Task: estimate the PET-MAD-S 1.6 (machine-learned potential) result for Rh3Zn2Sb in P-3m1, no. 164.
Answer: minimum optical phonon frequency ω_min at the Γ point (imaginary modes negative) 109.2 cm-1

Q: What does PET-OMat-S (machine-learned potential) give for NiCu4Ag2In2 in C2/m, no. 12?
A: The Voigt–Reuss–Hill shear modulus is 25.46 GPa, the isotropic Young's modulus in the Voigt–Reuss–Hill (VRH) scheme is 70.75 GPa, the νH is 0.389, the polycrystalline P-wave velocity is 3.898 km s⁻¹, the polycrystalline transverse sound velocity is 1.660 km s⁻¹ and the θD from elastic constants is 225.8 K.